DFT results

compound & space group & system & functional & remark & result \\
\hline
Zr4CoGa & P4/mcc & neutral antisite Ga on the Co sublattice (GaCo), 24-atom simulation cell, with respect to the elemental phases & PET-OMat-S (machine-learned potential) & - & formation enthalpy -0.14 eV \\
ScPtAg & P4/nmm & neutral antisite Sc on the Ag sublattice (ScAg), 24-atom simulation cell, with respect to the elemental phases & MACE-MPA-0 (machine-learned potential) & - & formation enthalpy 0.30 eV \\
ordered InP0.5Sb0.5 & Cm & (010) surface, 6.6 Å slab & r2SCAN meta-GGA & - & γ_surf 0.55 J/m2 \\
anatase-type ZrO2 & - & (110) surface, 5.7 Å slab & r2SCAN meta-GGA & - & average nearest-neighbor distance ⟨dNN⟩ 1.969 Å; geometric slab thickness excluding atomic radii 4.599 Å; shortest interatomic distance 1.947 Å \\
BaHOBr & Pnma & (010) surface, 6.5 Å film & DFT-LDA & doubtful: it includes the strain energy of another functional's geometry & γ_surf 0.47 J/m2 \\
VS2N3Cl2 & P-1 & - & r2SCAN meta-GGA & - & computed largest energy gap near the Fermi level 0.831 eV; computed energy separation between the highest filled and lowest empty states 0.831 eV \\
ordered Ta0.25Nb0.75P2 & P1 & - & M06-SX & - & computed VBM–CBM gap 0.00 eV \\
CsCNSe & Pnma & (100) surface, 4.0 Å slab & HSEsol & - & computed lowest direct bandgap 4.820 eV \\